Calculated properties

compound, symmetry, case, functional, remark, kink energy [meV], estimated mean kink–kink distance for noninteracting thermal kinks at T = 25 °C [nm], estimated mean kink–kink distance for noninteracting thermal kinks at T = 200 °C [nm], estimated mean kink–kink distance for noninteracting thermal kinks at T = 400 °C [nm]
cobalt, No. 225, "kink in the close-packed A ledge with a square microfacet on the (111) surface plane, from the unreconstructed (9 7 13) vicinal surface, kink spacing 6.1 Å, terrace width 8.2 Å", r2SCAN+rVV10 on rescaled PBEsol geometries, this method missed its lab check, 205, 360, 19, 4.4